Simulation summary

| Crystal | Case | Theory | Remark | Initial-state Ga 1s binding-energy shift (relative to its element's mean in the defect-free film) [eV] |
|---|---|---|---|---|
| amorphous phase of InGaZnO₄ (270 K/ps quench) | Ga atom (neighbours O at 1.83, 1.86, 1.89 and 1.91 Å; nearest metal Ga at 2.84 Å), melt-quench model no. 7, without defects | r²SCAN | not checked against measurements; a learned potential made the glass | 0.63 |